{"compound": "AlIn2GaO6", "space_group": "P-6m2, hexagonal", "system": "zinc atom occupying an indium lattice site (Zn_In), substitution level 1/6", "method": "PBE", "substitution energy E_sub [eV]": 2.29}
{"compound": "SnSi3Ge4", "space_group": "P3m1, trigonal", "system": "phosphorus atom occupying a germanium lattice site (P_Ge) (site 2 of 4), substitution level 1/16", "method": "r²SCAN", "remark": "doubtful: it includes the strain energy of another functional's geometry", "substitution energy E_sub [eV]": -0.04}
{"compound": "In2GaSb3", "space_group": "P3m1, trigonal", "system": "tin atom occupying a gallium lattice site (Sn_Ga), substitution level 1/4", "method": "PBE+D3(BJ)", "remark": "doubtful: it includes the strain energy of another functional's geometry", "substitution energy E_sub [eV]": 0.56}
{"compound": "β-Sn3N4", "system": "sulfur atom occupying a nitrogen lattice site (S_N) (site 2 of 2), substitution level 1/16", "method": "PBE", "substitution energy E_sub [eV]": -0.23}
{"compound": "Al2PAs", "space_group": "P-3m1, trigonal", "system": "beryllium atom occupying an aluminum lattice site (Be_Al) (site 2 of 5), substitution level 1/24", "method": "PBE", "substitution energy E_sub [eV]": 1.21}
{"compound": "M'-YTaO4", "space_group": "P2/c, monoclinic", "system": "zirconium atom occupying a tantalum lattice site (Zr_Ta), substitution level 1/4", "method": "PBEsol", "substitution energy E_sub [eV]": 1.25}
{"compound": "Zr5HfCN5", "space_group": "P3m1, trigonal", "system": "oxygen atom occupying a nitrogen lattice site (O_N) (site 1 of 5), substitution level 1/15", "method": "PBEsol", "substitution energy E_sub [eV]": -1.42}
{"compound": "Nb2W2CN3", "space_group": "Pm, monoclinic", "system": "titanium atom occupying a tungsten lattice site (Ti_W) (next to 2 C and 4 N), substitution level 1/6", "method": "PET-OMat-S (machine-learned potential)", "substitution energy E_sub [eV]": -2.23}
{"compound": "TaSnSe4", "space_group": "P2/m, monoclinic", "system": "bismuth atom occupying a tin lattice site (Bi_Sn), substitution level 1/4", "method": "rev-vdW-DF2", "substitution energy E_sub [eV]": 0.15}
{"compound": "B20 NiSi", "system": "iridium atom occupying a nickel lattice site (Ir_Ni), substitution level 1/16", "method": "optB86b-vdW", "remark": "doubtful: it includes the strain energy of another functional's geometry", "substitution energy E_sub [eV]": -0.32}
{"compound": "Co2Cu", "space_group": "P-3m1, trigonal", "system": "zinc atom occupying a cobalt lattice site (Zn_Co), substitution level 1/18", "method": "LDA", "remark": "doubtful: it includes the strain energy of another functional's geometry", "substitution energy E_sub [eV]": -0.14}
{"compound": "stannite CuZn2GaS4", "system": "silver atom occupying a zinc lattice site (Ag_Zn), substitution level 1/8", "method": "PBEsol", "substitution energy E_sub [eV]": 1.87}
{"compound": "Mn3Sn", "space_group": "P63/mmc", "system": "Ga substituting for Sn, 1 in 6", "method": "SevenNet-l3i5 (machine-learned potential)", "substitution energy E_sub [eV]": -0.50}
{"compound": "antifluorite Li2Se", "system": "arsenic atom occupying a selenium lattice site (As_Se), substitution level 1/16", "method": "PW91", "remark": "doubtful: it includes the strain energy of another functional's geometry", "substitution energy E_sub [eV]": 3.06}
{"compound": "BaHg", "space_group": "Pm-3m", "system": "Cd substituting for Hg, 1 in 16", "method": "PBE+D3(BJ)", "substitution energy E_sub [eV]": 0.52}
{"compound": "Ga2AlNAs2", "space_group": "Imm2", "system": "Bi substituting for As (next to 4 Ga), 1 in 10", "method": "PET-OMAD-S (machine-learned potential)", "substitution energy E_sub [eV]": 1.63}
{"compound": "body-centered cubic Au", "system": "cadmium on a lattice site (Cd_Au), substitution level 1/32", "method": "PET-MAD-S 1.6 (machine-learned potential)", "substitution energy E_sub [eV]": -0.50}
{"compound": "TiSn3S4Se4", "space_group": "Cm, monoclinic", "system": "phosphorus atom occupying a sulfur lattice site (P_S) (site 2 of 3), substitution level 1/8", "method": "PBEsol", "substitution energy E_sub [eV]": 1.45}
{"compound": "BAl3As4", "space_group": "Amm2, orthorhombic", "system": "silicon atom occupying a boron lattice site (Si_B), substitution level 1/4", "method": "PBE", "remark": "doubtful: it includes the strain energy of another functional's geometry", "substitution energy E_sub [eV]": -0.79}
{"compound": "MgZn3O4", "space_group": "P3m1, trigonal", "system": "indium atom occupying a zinc lattice site (In_Zn) (site 2 of 3), substitution level 1/12", "method": "PBE", "remark": "doubtful: it includes the strain energy of another functional's geometry", "substitution energy E_sub [eV]": 0.82}
{"compound": "InS", "space_group": "P6_3/mmc, hexagonal", "system": "silicon atom occupying an indium lattice site (Si_In), substitution level 1/16", "method": "PBE+D3(BJ)", "substitution energy E_sub [eV]": 1.33}
{"compound": "TiO2", "space_group": "Fd-3m, cubic", "system": "germanium atom occupying a titanium lattice site (Ge_Ti), substitution level 1/8", "method": "SevenNet-l3i5 (machine-learned potential)", "substitution energy E_sub [eV]": 4.14}
{"compound": "La5Sb3", "space_group": "P6_3/mcm, hexagonal", "system": "lead atom occupying an antimony lattice site (Pb_Sb), substitution level 1/12", "method": "PBE", "substitution energy E_sub [eV]": 1.25}
{"compound": "Ga3AlN3P", "space_group": "P3m1, trigonal", "system": "sulfur atom occupying a nitrogen lattice site (S_N) (next to 1 Al and 3 Ga), substitution level 1/12", "method": "MACE-MPA-0 (machine-learned potential)", "substitution energy E_sub [eV]": 1.26}
{"compound": "Cu2FeSnS4", "space_group": "Fmm2", "system": "Ge substituting for Sn, 1 in 4", "method": "PBE", "substitution energy E_sub [eV]": 0.10}
{"compound": "altaite (PbTe)", "system": "bromine atom occupying a tellurium lattice site (Br_Te), substitution level 1/16", "method": "PBE", "remark": "doubtful", "substitution energy E_sub [eV]": -0.48}
{"compound": "MoSi3C4", "space_group": "P3m1, trigonal", "system": "aluminum atom occupying a silicon lattice site (Al_Si) (site 3 of 3), substitution level 1/12", "method": "PET-OMAD-S (machine-learned potential)", "substitution energy E_sub [eV]": 1.16}
{"compound": "Ge7Si9", "space_group": "P3m1, trigonal", "system": "aluminum atom occupying a silicon lattice site (Al_Si) (site 4 of 9), substitution level 1/27", "method": "PBEsol", "remark": "doubtful: it includes the strain energy of another functional's geometry", "substitution energy E_sub [eV]": 0.39}
{"compound": "MgCdZnO3", "space_group": "P2_1/m, monoclinic", "system": "gallium atom occupying a cadmium lattice site (Ga_Cd), substitution level 1/4", "method": "r²SCAN", "substitution energy E_sub [eV]": 0.41}
{"compound": "Cd2Zn3Se3Te2", "space_group": "Cm, monoclinic", "system": "sulfur atom occupying a selenium lattice site (S_Se) (next to 4 Zn), substitution level 1/9", "method": "MACE-MPA-0 (machine-learned potential)", "substitution energy E_sub [eV]": 0.08}
{"compound": "CsCd4As3", "space_group": "P4/mmm, tetragonal", "system": "barium atom occupying a cesium lattice site (Ba_Cs), substitution level 1/4", "method": "LDA", "substitution energy E_sub [eV]": -0.68}
{"compound": "CuInO2", "space_group": "C2/m, monoclinic", "system": "zinc atom occupying a copper lattice site (Zn_Cu), biaxial ε∥ = +0.75% on (11-20), doping level 1/9", "method": "MACE-MPA-0 (machine-learned potential)", "substitution energy E_sub [eV]": -0.64}